First-principles data

With GGA-PBEsol, we obtain for WCo7 in #225 a longitudinal acoustic velocity (polycrystalline average) of 6.021 km s⁻¹, a transverse sound velocity vt of the polycrystalline aggregate of 3.215 km s⁻¹ and a θD from elastic constants of 482.7 K.

With GFN1-xTB (tight binding), we obtain for Rh7Al in #225 a longitudinal acoustic velocity (polycrystalline average) of 5.334 km s⁻¹, a transverse sound velocity vt of the polycrystalline aggregate of 3.043 km s⁻¹ and a θD from elastic constants of 422.8 K.

With r²SCAN, we obtain for Mn3VRh4 in Im-3m a longitudinal acoustic velocity (polycrystalline average) of 5.476 km s⁻¹, a transverse sound velocity vt of the polycrystalline aggregate of 3.085 km s⁻¹ and a θD from elastic constants of 425.1 K.

With SevenNet-l3i5 (machine-learned potential), we obtain for V6NiPd in #200 a longitudinal acoustic velocity (polycrystalline average) of 5.941 km s⁻¹, a transverse sound velocity vt of the polycrystalline aggregate of 2.564 km s⁻¹ and a θD from elastic constants of 363.2 K.

With PET-OMat-S (machine-learned potential), we obtain for Fe3CuO in #221 a longitudinal acoustic velocity (polycrystalline average) of 4.417 km s⁻¹, a transverse sound velocity vt of the polycrystalline aggregate of 1.914 km s⁻¹ and a θD from elastic constants of 266.5 K.

Calculations on Ba2RuFeO6 in #225 with PET-OMat-S (machine-learned potential) yield a longitudinal acoustic velocity (polycrystalline average) of 6.144 km s⁻¹, a transverse sound velocity vt of the polycrystalline aggregate of 3.466 km s⁻¹ and a θD from elastic constants of 485.0 K.

With SevenNet-0 (machine-learned potential), we obtain for Ta3Ag in Pm-3n a longitudinal acoustic velocity (polycrystalline average) of 3.855 km s⁻¹, a transverse sound velocity vt of the polycrystalline aggregate of 1.572 km s⁻¹ and a θD from elastic constants of 201.1 K.

Calculations on Si3Bi4 in #215 with PET-OMat-S (machine-learned potential) yield a longitudinal acoustic velocity (polycrystalline average) of 2.914 km s⁻¹, a transverse sound velocity vt of the polycrystalline aggregate of 1.550 km s⁻¹ and a θD from elastic constants of 161.8 K.

With r²SCAN, we obtain for ordered Sr0.5Ca0.5RhO3 in #12 a longitudinal acoustic velocity (polycrystalline average) of 6.745 km s⁻¹, a transverse sound velocity vt of the polycrystalline aggregate of 3.679 km s⁻¹ and a θD from elastic constants of 539.9 K.

With GGA-PBEsol, we obtain for TiNbCo2Cu in P42/mnm a longitudinal acoustic velocity (polycrystalline average) of 5.769 km s⁻¹, a transverse sound velocity vt of the polycrystalline aggregate of 2.664 km s⁻¹ and a θD from elastic constants of 377.9 K.

With r²SCAN, we obtain for HfZrCoSi2 in I-4m2 a longitudinal acoustic velocity (polycrystalline average) of 5.176 km s⁻¹, a transverse sound velocity vt of the polycrystalline aggregate of 2.485 km s⁻¹ and a θD from elastic constants of 325.6 K.

With GGA-PBEsol, we obtain for ordered Mg0.5Cd0.5 in #166 a longitudinal acoustic velocity (polycrystalline average) of 3.594 km s⁻¹, a transverse sound velocity vt of the polycrystalline aggregate of 1.733 km s⁻¹ and a θD from elastic constants of 209.3 K.